Compound  Space group  System  experimental value  Method  Remark  Result
Zn₂SnSiO₆  #146  +3% biaxial strain in the (11-20) plane, other dimensions held  -  PBEsol  -  energy relative to the unstrained cell 23.75 meV/atom; mean in-plane stress, positive in tension 12.39 GPa
β-NiAl  -  at 1.5 GPa  -  MEAM (force field)  without LO-TO splitting  highest zone-center phonon frequency 312 cm⁻¹
ilmenite-type SnTiO₃  -  -  -  MACE-MPA-0 (machine-learned potential)  -  volume 16.1 Å³ per atom
ordered HgS₀.₇₅Te₀.₂₅  #121  +1.2% biaxial strain in the (001) plane  -  PBEsol  -  strain normal to the (001) plane -1.834 %
CoSi₂  #64  on the lattice of CoGe2  -  PW91  -  density of states within about 0.4 eV of the Fermi level 0.382 states/eV per atom
GeSi3C6  Cm  -  -  AM05  -  density of states within about 0.2 eV of the Fermi level 0.162 states/eV per atom
In₃B₃P₅As  #156  -  -  PBE  -  density of states within about 0.4 eV of the Fermi level 0.119 states/eV per atom
rock-salt ScS  Fm-3m  +1.5% biaxial strain in the (111) plane  -  PET-OMat-S (machine-learned potential)  without LO-TO splitting  highest zone-center phonon frequency 298 cm⁻¹
Fe₂CoPt  #38  +1.5% uniaxial strain along [001]  -  PBE  -  longest distance from Co to its first shell of neighbours 2.691 Å; mean transverse strain -0.545 %
Cu₃Sb₂P₄  #215  -  -  MACE-MPA-0 (machine-learned potential)  -  shear modulus (Hill average) 16.33 GPa; Young's modulus (Hill average) 45.14 GPa; elastic constant C11 82.44 GPa; elastic constant C12 54.95 GPa; elastic constant C44 18.31 GPa; Poisson's ratio (Hill average) 0.383
In₂NSb  #156  -  -  optB88-vdW  -  formation energy 0.20 eV per atom
19H-SiC  #156  +4.5% uniaxial strain along [0001], other dimensions held  unstrained SiC (alpha, wurtzite, P63mc): electron mass 0.6 m_e (300 K)  PBEsol  -  mean electron effective mass 0.41 electron masses